Calculated properties

crystal & symmetry & method & result \\
\hline
Ac1 O6 Pt1 Pu1 & P-31c, #163 & r²SCAN & mean atomic volume 15.5 Å^3/atom \\
Ba1 Co1 Sb2 & Cmcm, #63 & r²SCAN+rVV10 & net spin moment 0.00 μB per atom \\